Calculated properties

GGA-PBE predicts that the neutral C self-interstitial in trigonal SnSi5C6 (space group P3m1, no. 156) (36-atom cell) has a net magnetic moment of the simulation cell (spin only) of 2 Bohr magnetons and a maximum site-projected spin moment of 0.242 Bohr magnetons.
GGA-PBE gives orthorhombic NbTiO4 (010) (space group Cmmm, no. 65) (13.6 Å film) an average nearest-neighbour interatomic distance of 1.961 angstrom, a geometric slab thickness excluding atomic radii of 12.97 angstrom and a minimum interatomic distance of 1.826 angstrom.
LDA predicts that a Pb dopant on a Sb site in tetragonal Cu2Sb (space group P4/nmm, no. 129) (25% Pb) has an average DOS within approximately ±0.4 eV of the Fermi level of 0.308 states/eV per atom.
HSE06@PBE gives trigonal Mg3STe2 (11-20) (space group P3m1, no. 156) (8.7 Å film) an ionization potential of 6.29 eV.
LDA gives the neutral Cd self-interstitial in rhombohedral PtCdF6 (space group R-3, no. 148) (32-atom cell, from the pure elements) (remark: doubtful: it includes the strain energy of another functional's geometry) a ΔEf of -0.75 eV.
GGA-PBEsol gives orthorhombic VWNb2O8 (010) (space group Cmm2, no. 35) (10.2 Å film) (remark: not the ground state) a net magnetization of 0.16 μB/atom.
PET-OMat-S (machine-learned potential) predicts that a neutral N vacancy defect (next to 1 Ge and 2 Si) in hexagonal ordered Ge1.5Si1.5N4 (space group P-6, no. 174) (28-atom cell, from the pure elements) has a ΔEf of 3.94 eV.
r²SCAN predicts that a Ge dopant on an As site in tetragonal Pd2SrAs2 (space group I4/mmm, no. 139) (1 in 10) has an average DOS within approximately ±0.4 eV of the Fermi level of 0.429 states/eV per atom.
GGA-PBE gives trigonal Al2NP (11-20) (space group P3m1, no. 156) (5.2 Å film) a theoretical band-gap energy of 1.43 eV.
PBE+D3(BJ) predicts that a Br dopant on a Se site (site 3 of 4) in trigonal ordered GaTe0.5Se0.5 (space group P3m1, no. 156) (1 in 12) has an energy of substitution of 0.74 eV.
LDA gives monoclinic ZnMgSiO4 (space group C2/m, no. 12) (remark: doubtful: it includes the strain energy of another functional's geometry) a formation energy per atom of -2.61 eV/atom.
r²SCAN predicts that the (001) surface of Ti2VN3 (space group I4/mmm) (12.5 Å film) has an average nearest-neighbour interatomic distance of 2.038 angstrom, a geometric slab thickness excluding atomic radii of 10.64 angstrom and a minimum interatomic distance of 1.943 angstrom.
r2SCAN+rVV10 predicts that monoclinic ordered MgI1.25Br0.75 (space group Cm, no. 8) (remark: doubtful: it includes the strain energy of another functional's geometry) has a formation energy per atom of -1.63 eV/atom.
SevenNet-l3i5 (machine-learned potential) predicts that the (100) surface of orthorhombic NiGe (space group Pnma) (10.5 Å film) has a surface formation energy of 1.33 J m-2.
GGA-PBEsol gives triclinic VZrTeS7 (space group P1, no. 1) a formation energy per atom of -0.68 eV/atom.
HSE predicts that trigonal Al3ScO6 (10-10) (space group P-3m1, no. 164) (5.4 Å film) has an ionization potential of 7.56 eV.